Formula & Space group & Case & Theory & Remark & Result & expt. \\
\hline
rhombohedral InCsBr3 & R-3 & - & vdW-DF-cx & - & computed maximum bandgap in the neighbourhood of the Fermi energy 0.876 eV; computed ε(lowest unoccupied) − ε(highest occupied) 0.876 eV & - \\
CuAu-ordered CuInS2 & P-4m2 & Mn substituting for Cu, 1 in 8 & B1WC & doubtful: the moment doesn't fit the electron count, so bands are partly filled on this k-mesh & computed maximum bandgap in the neighbourhood of the Fermi energy 0.635 eV; computed ε(lowest unoccupied) − ε(highest occupied) 0.000 eV; total magnetization of the cell 4.75 μ_B; largest local spin magnetic moment μ_spin 4.287 μ_B & undoped CuInS2 (tetragonal, I-42d): band gap 1.5 eV (direct) \\
MgSc6SnN8 & P-42m & - & DFT-HSE06 & - & computed maximum bandgap in the neighbourhood of the Fermi energy 3.009 eV; computed ε(lowest unoccupied) − ε(highest occupied) 3.009 eV & - \\
monoclinic AlGa3As2Sb2 & Pm & Ga-site Pb (site 3 of 3), 1-in-12 replacement & DFT-HSE06 & - & computed maximum bandgap in the neighbourhood of the Fermi energy 0.238 eV; computed ε(lowest unoccupied) − ε(highest occupied) 0.000 eV & - \\